DFT results

Calculations on an atomically thin sheet of NbZr3Se8 (R-3m, #166) (1 layer) with PBEsol+DMFT yield a largest lasting moment of a d shell in the paramagnet of 0.301 μB, a largest instantaneous moment of a d shell of 1.707 μB and a mass enhancement of the quasiparticles of 1.136.